First-principles data

* B$_{2}$CoFe (No. 26), ε$_{biax}$ = -2.4% in the (001) plane: DFT (PBEsol) cell parameter a 2.933 angstrom, unit-cell edge length b 3.815 angstrom, lattice constant c 5.344 angstrom, crystallographic density D$_{x}$ 7.573 g cm⁻³, average nearest-neighbor distance ⟨d$_{NN}$⟩ 1.917 angstrom, shortest Fe–neighbor distance in the first coordination shell 2.038 angstrom